Computed values

1. low-density amorphous InGaZnO4 (4.75 g/cm³), O atom (bonded to 2 In and 1 Ga; 2.57 Å from the defect) at an O vacancy holding one H (charge -1; as H on metal; the missing O was bonded to 2 In and 1 Ga; nearest metals Ga at 1.7 Å, In at 2.6 Å, Ga at 3.2 Å, Zn at 3.3 Å and In at 3.5 Å): LAK on r2SCAN geometries (remark: such values missed their lab check; a learned potential made the glass; it may ionize in a larger cell; metals trap two of the electrons, and in HSE06 such forms are almost never as stable as charge +1) quadrupole coupling C_Q of ¹⁷O 4.75 MHz